Calculations on Ni2 Si3 Ti2 (Cmcm) with r2SCAN yield a first-step copper uptake by weight of starting material of 85.5 %.